Calculated properties

Formula & Space group & Theory & Lowest optical phonon at the zone centre (negative if imaginary) [cm⁻¹] \\
\hline
CaMn2NbO6 & P1 & DFT (PBEsol) & 140.9 \\